Compound & Method & Shortest C–Ru bond length between adsorbate and surface [Å] & Shortest O–Ru bond length between adsorbate and surface [Å] & r(C–C) within the adsorbate [Å] & C–O bond length in the adsorbate [Å] \\
\hline
CC(C)O on Ru(10-15) & rev-vdW-DF2 & 1.98 & 1.99 & 1.49 & 1.33 \\